Formula & Space group & Functional & Remark & Enthalpy of formation [eV/atom] & lab value \\
\hline
orthorhombic PtW & No. 51 & r²SCAN+SOC & - & -0.2 & - \\
Zn5Si & P-62m & DFT (r2SCAN) & - & 0.2 & - \\
trigonal AuY$_{3}$Zn$_{2}$ & No. 164 & hybrid DFT (HSE06) & - & -0.6 & - \\
hexagonal Rh$_{3}$Sb & No. 194 & r²SCAN+D3(BJ)+SOC & - & -0.2 & - \\
rhombohedral Ga$_{2}$In$_{3}$P$_{2}$Sb$_{3}$ & No. 160 & r²SCAN+D4 & - & -0.2 & - \\
tetragonal SiY$_{2}$ & No. 140 & MACE-MPA-0 (machine-learned potential) & - & -0.6 & - \\
cubic As$_{3}$Ga$_{4}$P & No. 215 & DFT-PBEsol & - & -0.3 & - \\
rhombohedral CrMo$_{2}$O$_{6}$V & No. 146 & rMS-RPBEl & - & -1.6 & - \\
monoclinic AgO$_{4}$TaTl$_{2}$ & No. 8 & TPSS & doubtful: it includes the strain energy of another functional's geometry & -1.4 & - \\
Rh2CuAl3 & Cmmm & PET-OMat-S (machine-learned potential) & - & -0.8 & - \\
cubic BaO & No. 216 & DFT (r2SCAN) & - & -2.7 & BaO (Fm-3m): formation enthalpy = -133.4 kcal/mol (heat of oxidation per mole of metal) \\
orthorhombic Ag$_{2}$Au$_{2}$PdPtY$_{2}$ & No. 21 & DFT-PBEsol & - & -0.6 & - \\
rhombohedral Pb$_{4}$Se$_{4}$SnTe & No. 160 & r²SCAN+rVV10 & - & -0.6 & - \\
Hf2Zr2Se3S2Te3 & Pm & vdW-DF-cx & doubtful: it includes the strain energy of another functional's geometry & -1.2 & - \\
TiSn3S5Se3 & P3m1 & optB86b-vdW & doubtful: it includes the strain energy of another functional's geometry & -0.7 & - \\
tetragonal AgNbZn$_{2}$ & No. 123 & hybrid DFT (HSE06) & - & -0.1 & - \\
monoclinic AuInSn & No. 10 & BEEF-vdW & - & -0.1 & - \\
triclinic Cl$_{3}$HgILi$_{2}$ & No. 1 & rev-vdW-DF2 & - & -1.4 & - \\
tetragonal BiRbSr & No. 129 & hybrid DFT (HSE06) & - & -0.8 & - \\
cubic AuV$_{6}$Zn & No. 200 & MACE-MPA-0 (machine-learned potential) & - & 0.0 & - \\
rhombohedral Al$_{5}$NP$_{4}$ & No. 160 & PET-OMAD-S+D3(BJ) (machine-learned potential) & - & -0.5 & - \\
orthorhombic PtTa & No. 51 & DFT (r2SCAN) & - & -0.7 & - \\
orthorhombic H$_{2}$IRb & No. 59 & SCAN+rVV10 & - & -0.9 & - \\
rhombohedral Co$_{4}$P$_{4}$S$_{3}$Se & No. 146 & hybrid DFT (HSE06) & - & -0.6 & - \\